Simulation summary

formula & symmetry & case & theory & remark & static dielectric constant & experiment \\
\hline
MgSrNI & P-3m1 & - & PBEsol & doubtful & 19.5 & - \\
K2NiF4-type dibarium stannate & - & -1% axial strain in the [110] direction & r²SCAN & - & 17.0 & - \\
Ga2AgKS4 & I-42m & - & r²SCAN & - & 8.6 & - \\
Al2CaTe4 & P4/nbm & (001) in-plane biaxial strain of -0.5% & r²SCAN & - & 12.7 & - \\
TaBa2RbO5 & Immm & - & r²SCAN & doubtful: two programs disagree under PBEsol & 36.0 & - \\
Ge3N4 & P31c & +2.4% uniaxial strain along [11-20], other dimensions held & PBEsol & - & 10.1 & Ge3N4 (phase not stated): static permittivity 6.5 (film) \\
Sr3SSe2 & P-3m1 & P = 1 GPa & PBEsol & - & 11.2 & - \\
calcium magnesium dioxide (CaMgO2) & Pmmn & - & r2SCAN+D3(BJ)-ATM & - & 23.1 & - \\
CaB2SiO6 & R-3 & - & PBEsol & - & 8.8 & - \\
NbCsNa2O4 & I-42m & (001) in-plane biaxial strain of -3% & PBEsol & - & 6.4 & - \\
Na2KCsTe2 & P4mm & - & r2SCAN+D3(BJ) & - & 8.3 & - \\
BiMg2SbO6 & R-3 & - & r2SCAN+D3(BJ) & - & 23.4 & - \\
Rb2HOBr & P21/m & - & PBEsol & - & 6.6 & - \\
Li3TaO4 & I-42m & - & PBEsol & - & 6.2 & - \\
HfCdNa2Se2Te2 & Fmm2 & - & PBEsol & doubtful & 8.9 & - \\
Ba2SiS4 & Ama2 & - & r²SCAN & - & 11.1 & - \\